Simulation summary

DFT (r2SCAN) predicts that PuClF2 (space group Cmcm) has a site-projected magnetic moment of Pu of 4.50 μB.
DFT (r2SCAN) gives Ni5Pt2Cu2 (space group C2/m) a site-projected magnetic moment of Pt of 0.27 μB and a site-projected magnetic moment of Cu of 0.04 μB.
DFT (r2SCAN) predicts that GdNi4RhH7 (space group F-43m) has a site-projected magnetic moment of Gd of 6.97 μB, a site-projected magnetic moment of Ni of -0.27 μB and a site-projected magnetic moment of Rh of 0.09 μB.
r²SCAN+rVV10 predicts that Cu3O2(AsF6) (space group C2/m) has a site-projected magnetic moment of O of 0.23 μB.
r²SCAN+U gives SrMo4O12 (space group Im-3m) a site-projected magnetic moment of Mo of 0.10 μB.
r²SCAN+rVV10 gives Rb2PuSe3 (space group C2/m) a site-projected magnetic moment of Pu of 4.25 μB.
r²SCAN+U gives Mg10FeO11 (space group P-1) a site-projected magnetic moment of Fe of 3.44 μB.
DFT (r2SCAN) gives TiMn3Pt12 (space group P4/mmm) a site-projected magnetic moment of Ti of -0.05 μB.
DFT (r2SCAN) gives Rb2K3WO6 (space group C2/m) a site-projected magnetic moment of W of -0.04 μB.
DFT (r2SCAN) gives Mn3PaSe6 (space group R3) a site-projected magnetic moment of Pa of 0.41 μB.
r²SCAN+rVV10 predicts that ordered VSe1.5S0.5 (space group P-6m2) has a site-projected magnetic moment of S of -0.08 μB.
DFT (r2SCAN) predicts that CaNp(PO4)2 (space group C2) has a site-projected magnetic moment of Np of 2.66 μB.
r²SCAN+U gives ZnNiCrO(PO4)2 (space group Pnma) a site-projected magnetic moment of Ni of 1.71 μB and a site-projected magnetic moment of Cr of -1.64 μB.
r²SCAN+rVV10 predicts that TlPuGeS4 (space group P-1) has a site-projected magnetic moment of Pu of 4.76 μB.
DFT (r2SCAN) gives LaCo4Ge2 (space group P42/mnm) a site-projected magnetic moment of La of -0.09 μB and a site-projected magnetic moment of Co of 1.65 μB.
DFT (r2SCAN) predicts that chromium mononitride (CrN) (space group F-43m) has a site-projected magnetic moment of Cr of 1.80 μB and a site-projected magnetic moment of N of -0.11 μB. Experiment gives CrN (NaCl type) an ordered moment of 2.4 μB (for Cr, low temperature, neutron diffraction).
r²SCAN+U gives FrCr(SeO4)2 (space group R-3) a site-projected magnetic moment of Cr of 2.44 μB.
r²SCAN+rVV10 predicts that C14H20CoCuN4O12 (space group P-1) has a site-projected magnetic moment of Cu of -0.64 μB and a site-projected magnetic moment of Co of 2.58 μB.
DFT (r2SCAN) gives EuBi(PO4)2 (space group I-4m2) a site-projected magnetic moment of Eu of 5.97 μB.
r²SCAN+U+rVV10 gives Cs2VCl6 (space group I4/mmm) a site-projected magnetic moment of V of 0.97 μB.
r²SCAN+rVV10 gives Na2Pu2TiSe6 (space group C2/m) a site-projected magnetic moment of Pu of 4.75 μB and a site-projected magnetic moment of Ti of 0.22 μB.
DFT (r2SCAN) predicts that Ra2CrH6 (space group Fm-3m) has a site-projected magnetic moment of Cr of 2.19 μB.
r²SCAN+U predicts that Ag4CuF6 (space group P4/mnc) has a site-projected magnetic moment of Cu of 0.78 μB.
DFT (r2SCAN) predicts that La3SnO3 (space group C2/m) has a site-projected magnetic moment of Sn of 0.13 μB.
DFT (r2SCAN) predicts that Mn3CrSe6 (space group R-3) has a site-projected magnetic moment of Cr of 3.22 μB and a site-projected magnetic moment of Se of -0.14 μB.
r²SCAN+U predicts that MnV3Sb2(PO4)6 (space group P1) has a site-projected magnetic moment of Mn of 4.10 μB.
DFT (r2SCAN) gives Ti3WAl (space group C2/m) a site-projected magnetic moment of W of -0.08 μB.
DFT (r2SCAN) gives HfMnCo2 (space group P4/mmm) a site-projected magnetic moment of Hf of -0.31 μB, a site-projected magnetic moment of Mn of 3.51 μB and a site-projected magnetic moment of Co of 1.22 μB.
DFT (r2SCAN) predicts that EuY(BO3)2 (space group R-3) has a site-projected magnetic moment of Eu of 5.98 μB.
DFT (r2SCAN) gives Rb2LaCu3F12 (space group R-3m) a site-projected magnetic moment of Cu of 0.95 μB.
r²SCAN+rVV10 predicts that Rb2AgGdCl6 (space group Fm-3m) has a site-projected magnetic moment of Gd of 6.93 μB.
DFT (r2SCAN) predicts that Ni2Pt6Ga (space group C2/m) has a site-projected magnetic moment of Ni of 1.01 μB.